DFT results

1. CsKRb2Ca4As4 (I4mm, no. 107): r2SCAN mean electron effective mass 0.26 electron masses